Calculated properties

Formula & Symmetry & Case & Theory & Remark & Result \\
\hline
rhombohedral In3Ga4P6As & R3m & - & PBEsol & - & hole effective mass (harmonic mean over directions) 0.161 m_e \\
trigonal K2CuIrH6 & P-3m1 & - & PBEsol & doubtful & hole effective mass (harmonic mean over directions) 1.783 m_e \\
monoclinic HfZr2O6 & Cm & - & r²SCAN+rVV10 & doubtful & hole effective mass (harmonic mean over directions) 1.973 m_e \\
tetragonal aluminum niobate & I41md & - & r²SCAN & - & hole effective mass (harmonic mean over directions) 1.727 m_e; Voigt–Reuss–Hill shear modulus 120.3 GPa; Hill Young's modulus E_H 307.3 GPa; energy relative to the C2/m phase 58.70 meV per atom; Hill-averaged Poisson ratio 0.277 \\
trigonal K2AlO2F & P-3m1 & - & PBEsol & - & hole effective mass (harmonic mean over directions) 4.064 m_e; Voigt–Reuss–Hill shear modulus 51.09 GPa; Hill Young's modulus E_H 130.0 GPa; second-order elastic constant C11 155.2 GPa; second-order elastic constant C12 74.54 GPa \\
AgZnScSe3 & Cm & - & PBEsol & doubtful & hole effective mass (harmonic mean over directions) 0.835 m_e \\
monoclinic Ba2SrIn2AsP3 & Cm & - & r²SCAN & - & hole effective mass (harmonic mean over directions) 0.639 m_e; ω_max(Γ) of the simulation cell 302.2 cm-1; mixing energy relative to Ba2SrIn2As4 and Ba2SrIn2P4 in the C2/m structure 5.507 meV per atom \\
Mg3BN3 & P4/mmm & - & r²SCAN+SOC & doubtful & hole effective mass (harmonic mean over directions) 0.835 m_e \\
W3MoSe4Te4 & Pmm2 & - & rVV10 & - & hole effective mass (harmonic mean over directions) 1.240 m_e; Voigt–Reuss–Hill shear modulus 29.31 GPa; Hill Young's modulus E_H 71.85 GPa; Hill-averaged Poisson ratio 0.226 \\
orthorhombic MgSn3O4 & Amm2 & - & HLE17 & doubtful & hole effective mass (harmonic mean over directions) 1.045 m_e \\
trigonal MgZn2Se3 & P3m1 & - & PBEsol & - & hole effective mass (harmonic mean over directions) 0.281 m_e; Voigt–Reuss–Hill shear modulus 22.15 GPa; Hill Young's modulus E_H 58.96 GPa; second-order elastic constant C11 94.39 GPa; second-order elastic constant C12 42.11 GPa \\
tetragonal KNaCdSnS4 & I-4 & - & SCAN+rVV10 & - & hole effective mass (harmonic mean over directions) 0.922 m_e \\
trigonal Cs3NaMoWO8 & P3m1 & - & PBEsol & - & hole effective mass (harmonic mean over directions) 3.709 m_e; Voigt–Reuss–Hill shear modulus 11.88 GPa; Hill Young's modulus E_H 30.87 GPa; ω_max(Γ) of the simulation cell 925.0 cm-1; mixing energy relative to Cs3NaMo2O8 and Cs3NaW2O8 in the P-3m1 structure 0.035 meV per atom; Hill-averaged Poisson ratio 0.300 \\
trigonal MgPb2Se3 & P-3m1 & (0001)-plane biaxial strain: +2.4% & r²SCAN & - & hole effective mass (harmonic mean over directions) 0.208 m_e; energy relative to the unstrained structure 7.784 meV per atom; mean in-plane stress σ_∥ (positive = tensile) 1.943 GPa \\
orthorhombic SrYAuSe3 & Cmcm & - & r²SCAN+SOC & - & hole effective mass (harmonic mean over directions) 0.396 m_e \\
rhombohedral Li5Br4F & R-3m & - & LAK & - & hole effective mass (harmonic mean over directions) 1.156 m_e \\
LuScTa2O8 & P2 & - & r²SCAN & doubtful & hole effective mass (harmonic mean over directions) 2.175 m_e \\
orthorhombic Ba4Li3AgSb4 & Imm2 & - & r²SCAN & - & hole effective mass (harmonic mean over directions) 0.245 m_e \\
tetragonal LiY2AuO2Te2 & P-4m2 & - & revTPSS & - & hole effective mass (harmonic mean over directions) 0.424 m_e \\
KInW2O8 & P-3m1 & - & PBEsol & doubtful & hole effective mass (harmonic mean over directions) 2.774 m_e \\
rhombohedral BeZn4Se5 & R3m & - & r²SCAN+D3(BJ)-ATM & - & hole effective mass (harmonic mean over directions) 0.330 m_e \\
triclinic Rb2AsPS4 & P1 & - & LDA & doubtful & hole effective mass (harmonic mean over directions) 1.607 m_e \\
tetragonal LiSr2NSe & P4/mmm & - & r²SCAN & - & hole effective mass (harmonic mean over directions) 0.791 m_e; median optical excitation energy 5.026 eV \\
trigonal NaRhS2 & P-3m1 & - & r²SCAN & - & hole effective mass (harmonic mean over directions) 1.351 m_e \\
rhombohedral Cd2Zn2SSe3 & R3m & - & r²SCAN+D3(BJ)+SOC & - & hole effective mass (harmonic mean over directions) 0.299 m_e \\
SrYNO & P4/mmm & - & TM & - & hole effective mass (harmonic mean over directions) 0.284 m_e \\
triclinic La2YTl3S3TeSe2 & P1 & - & r²SCAN & - & hole effective mass (harmonic mean over directions) 0.415 m_e; ω_max(Γ) of the simulation cell 230.6 cm-1; mixing energy relative to La3Tl3S3TeSe2 and Y3Tl3S3TeSe2 in the Cm structure 4.455 meV per atom \\
Rb2BiSbO4 & C2 & - & LDA & - & hole effective mass (harmonic mean over directions) 1.761 m_e; ω_max(Γ) of the simulation cell 565.9 cm-1; mixing energy relative to RbSbO2 and RbBiO2 in the C2/c structure -0.417 meV per atom \\
rhombohedral Sr2BiSbO6 & R-3 & - & SCAN+rVV10 & - & hole effective mass (harmonic mean over directions) 1.041 m_e \\
orthorhombic BeCd4SeTe4 & Imm2 & - & LDA & - & hole effective mass (harmonic mean over directions) 0.147 m_e \\
monoclinic Li2CaBr4 & C2/m & - & rev-vdW-DF2 & - & hole effective mass (harmonic mean over directions) 1.006 m_e \\
tetragonal Al2GeTe & I-42d & - & LDA & - & hole effective mass (harmonic mean over directions) 0.198 m_e \\